Formula & Space group & System & Functional & Fermi contact hyperfine coupling a$_{iso}$ of ¹⁷O [MHz] & Oxygen-17 anisotropic hyperfine constant b, defined by A∥ = a + 2b [MHz] & C$_Q$(¹⁷O) [MHz] & ∫(ρ↑ − ρ↓) dV over the atom's Voronoi cell [electrons] \\
\hline
monoclinic hafnium(IV) oxide & P2$_1$/c & W substitutional on Hf, charge 0, spin 1, about C1 symmetry, nucleus: O with 1 W at 2.13 Å and 3 Hf at 2.14 to 2.25 Å, 2.13 Å from the atom with the most spin & DD-PBE0 on HSE06 geometries & -0.36 & -2.62 & -1.94 & 0.058 \\